OH-terminated m-ZrO₂(-111) (4.5 bridging OH nm⁻²), surface Zr atom (bonded to 6 O; 1.4 Å below the adsorbate-free surface's top heavy atom) beside intact adsorbed SiMe3(NMe2), areal coverage of 0.75 per square nanometer
functional: HSE06 ΔSCF on r2SCAN+rVV10 geometries
remark: its lab check passed, but had no case like this; a bond of the surface opens; less sure for a transition metal in a compound
Zr 3d5/2 chemical shift referenced to the substrate's own Zr 3d5/2 line: 0.32 eV